Simulation summary

Compound & Symmetry & Case & Theory & Remark & Initial-state Ti 2p core-level shift (CLS) in binding energy vs. pristine bulk, mean over 2 atoms 2.5 Å from the defect centre [eV] & Defect-induced change in the 2p binding energy of one titanium atom 4.1 Å from the center of the defect (initial-state model, relative to the perfect crystal) [eV] \\
\hline
anatase TiO2 & I41/amd & F on O's site next to Y on Ti's site, charge 0 & r2SCAN meta-GGA & such values missed their lab check, which had only other elements & -0.22 & -0.14 \\